GGA-PBE gives Sm2VW3 (P63/mmc) a lattice constant a of 5.522 Å and a lattice constant c of 9.124 Å.

rigid-ion Morse (force field) predicts that Zr2GeSiO8 (I-4m2) has a volume of 11.4 Å³ per atom.

SevenNet-0 (machine-learned potential) gives Ir₂Co₃Ni (No. 12) (+2.4% uniaxial strain along [001], other dimensions held) an energy relative to the unstrained cell of 6.916 meV/atom and a uniaxial stress, positive in tension of 7.357 GPa.

revPBE predicts that cubic KTaO₃ (+1.6% biaxial strain in the (111) plane) has a calculated band gap of 2.14 eV. Measurements on unstrained KTaO3 (perovskite, Pm-3m) find a band gap of 3.5 eV (approximate).